## 4H-silicon carbide, pair made of As replacing Si and the H interstitial (As_Si–H_i), at the h site of Si, total magnetic moment 0 μ_B for q = +2 and 1 μ_B for q = +1, metastable configuration for q = +1
HISS results
remark: one charge is never the lowest (negative U); the pair isn't bound at some charges; one vibration describes it poorly; such barriers missed their lab check, and real ones can be far lower
classical hole-capture energy barrier from the crossing of the configuration-coordinate curves, initial charge +1: 0.08 eV